Computed values

We ran HSE06@PBE on KAlZr2O6 (#38) (initial space group Cm) and found that its calculated minimum direct band gap is 5.130 eV.

We ran GGA-PBE on Sr2PdO3 (#71) (biaxially strained by +1.2% in the (001) plane) and found that its longest Sr bond length in the first coordination shell is 2.736 angstrom and its strain along the (001) plane normal is -0.541 %.

When Sn2ZrMo2S10 (#164) is calculated with r²SCAN, the magnetization M is 0.0 μB per atom.

We ran GGA-PBEsol on HfTaCN (#123) (remark: without LO-TO splitting) and found that its highest Γ-point phonon frequency is 616 cm⁻¹.

We ran HSE on SnSb2S2Te2 (#160) (biaxially strained by +2.4% in the (0001) plane) (remark: doubtful: the step to a band edge, which was taken from another method's bands, may not hold here) and found that its calculated band gap Eg is 0.3 eV.

When TiSn (#187) is calculated with r²SCAN, the DOS near EF (about ±0.4 eV) is 1.053 states/eV per atom.

When Ba2ZrTiO6 (Amm2) (+2% biaxial strain in the (100) plane) is calculated with r2SCAN+rVV10, the lowest zone-center optical phonon frequency (negative if imaginary) is 86.24 cm⁻¹.

We ran GGA-PBEsol on a two-dimensional crystal of SnO2 (uniaxial ΔL/L0 = -1% along the in-plane direction orthogonal to a shortest lattice vector) and found that its strain energy is 1.268 meV/atom and its uniaxial stress as force per unit width (positive for tension) is -1.276 N/m.